| Formula | Case | Functional | Breaking Ti-Br bond distance at the TS [angstrom] | abs(ν_imag) at the TS, rigid slab [cm-1] | q_ads(TS), net Bader charge [e] | ZPVE correction to the forward barrier height [eV] |
|---|---|---|---|---|---|---|
| reaction TiBr4* → TiBr3* + Br* on Al-terminated γ-TiAl(110) precovered with 17.5 Al per nm² | 1.37 nm² surface supercell | rev-vdW-DF2 | 3.30 | 37 | -1.76 | -0.01 |